Computed values

Compound  System  Theory  Remark  Energy of the overall reaction per atom removed [eV]
α-AlF3(01-12) with one added AlF3 unit  reaction Al* + 3 F* + HCl(g) → AlF2Cl(g) + HF(g) at the added Al atom (originally bonded to 5 F), 1.92 nm² cell  HSE06-D3(BJ)//r²SCAN+rVV10  r2SCAN+rVV10 missed its lab check on which materials etch  3.35